## CsNaPuBr6 in P-31c
r2SCAN+rVV10 results
volume: 41 Å³/atom

## Y$_4$ZnC$_2$Bi in P$\bar{6}$m2, no. 187
r2SCAN meta-GGA results
volume: 22 Å³/atom

## LaAg3P2S8 in C2/c
r2SCAN meta-GGA results
volume: 23 Å³/atom

## Cs$_2$NbOCl$_5$ in I4mm, no. 107
r2SCAN+rVV10 results
volume: 29 Å³/atom

## SrIn$_4$Sn in P6/mmm, no. 191
r2SCAN meta-GGA results
volume: 28 Å³/atom

## Sr$_3$Ge$_2$ in P4/mbm, no. 127
r2SCAN meta-GGA results
volume: 32 Å³/atom

## CaLaNiFeO$_6$ in Pc, no. 7
r2SCAN+U results
volume: 11 Å³/atom

## In$_2$CrCl$_2$F$_2$ in P$\bar{1}$, no. 2
r2SCAN+U+rVV10 results
volume: 21 Å³/atom